Within r2SCAN meta-GGA, Ba3In2TeO9 in P-3m1 is found to have a ΔE(VB1–VB2) of 0.00 eV.